Compound & Symmetry & System & Functional & Remark & Result \\
\hline
NaSr2SiBr & #99 & - & PET-MAD-S 1.6 (machine-learned potential) & - & GH 9.10 GPa; Young's modulus E in the Hill approximation 22.67 GPa; C11 53.48 GPa; C12 6.11 GPa; C13 -0.17 GPa; C33 25.65 GPa \\
Zr4NbN5 & R-3m & - & MACE-MPA-0 (machine-learned potential) & without LO-TO splitting & top zone-centre optical mode 473 1/cm \\
Sc4AlN5 & #166 & biaxial ε∥ = -1.2%, (0001) plane & GGA-PBEsol & - & a-axis lattice constant 3.071 Å; cell parameter along the c axis 38.09 Å; ρ 4.433 g/cm^3; average nearest-neighbor distance 2.171 Å; shortest Sc nearest-neighbour distance 2.200 Å; largest Sc–ligand distance in the first coordination shell 2.203 Å \\
BaReO3 & Pm-3m & - & MACE-MPA-0 (machine-learned potential) & - & V/N 13 Å3/atom \\